crystal, case, theory, remark, quadrupole coupling eQVzz/h of ⁶⁹Ga [MHz], net spin on the atom (in its Voronoi cell) [electrons]
wurtzite GaN, "Mg_Ga–V_N, charge +1, spin 1/2, about Cs symmetry, nucleus: Ga with 4 N at 1.93 to 2.00 Å, 5.29 Å from the atom with the most spin, mean of 2 alike", PBEsol on HSE06 geometries, this charge is never the stable one, 16.1, 0.004